Calculated properties

Within RPBE + defect scattering theory, the O–vacancy complex (O(i)–V(Ni)) in orthorhombic Ni2Si [Pnma, No. 62] (Ni vacancy (4c, nearest neighbour Si at 2.32 Å)) (remark: not checked against measurements) is found to have an orientationally averaged specific residual resistivity (dilute limit) of 27.2 μΩ cm per at.%.
Within r2SCAN + defect scattering theory, the N–vacancy complex (N(i)–V(Lu)) in orthorhombic LuSi [Cmcm, No. 63] (in a hole beside the vacant site) (remark: not checked against measurements; probably only metastable against splitting into two defects) is found to have an orientationally averaged specific residual resistivity (dilute limit) of 66.2 μΩ cm per at.%, an a-axis residual resistivity per atomic percent in the dilute limit of 108 μΩ cm per at.%, a b-axis residual resistivity per atomic percent in the dilute limit of 73.7 μΩ cm per at.% and a specific residual resistivity along the c axis (dilute limit) of 17.2 μΩ cm per at.%.
The O–vacancy complex (O(i)–V(Al)) in cubic YAl2 [Fd-3m, No. 227] was studied in LAK + defect scattering theory (remark: not checked against measurements), where its dρ_0/dc (c → 0) equals 47.2 μΩ cm per at.%.
In on Si's site near Si on Co's site in cubic CoSi2 [Fm-3m, No. 225] was studied in r2SCAN + defect scattering theory (remark: not checked against measurements), where its dρ_0/dc (c → 0) equals 8.31 μΩ cm per at.%.
Within r2SCAN + defect scattering theory, the O–vacancy complex (O(i)–V(Si)) in cubic RuSi [Pm-3m, No. 221] (remark: not checked against measurements) is found to have a dρ_0/dc (c → 0) of 39.8 μΩ cm per at.%.
Within PBEsol + defect scattering theory, the C–vacancy complex (C(i)–V(Al)) in orthorhombic AlHf [Cmcm, No. 63] (in a hole beside the vacant site) (remark: not checked against measurements) is found to have an orientationally averaged specific residual resistivity (dilute limit) of 32.6 μΩ cm per at.%.
Within r2SCAN + defect scattering theory, one extra Si atom in cubic CoSi [P213, No. 198] (kick-out configuration on an Co site) (remark: not checked against measurements; only the initial slope, as a whole at.% may add far less; may not be converged with the cell's size; less reliable, as a host atom has left its site) is found to have a dρ_0/dc (c → 0) of 1850 μΩ cm per at.%.
One extra Ta atom in tetragonal TaAl3 [I4/mmm, No. 139] (on the Al sublattice, displacing the host Al, D0_22 type) was studied in RPBE + defect scattering theory (remark: not checked against measurements; only the initial slope, as a whole at.% may add far less; may not be converged with the cell's size; a host atom left its site as it relaxed; spin-orbit coupling would change it), where its orientationally averaged specific residual resistivity (dilute limit) equals 161 μΩ cm per at.%.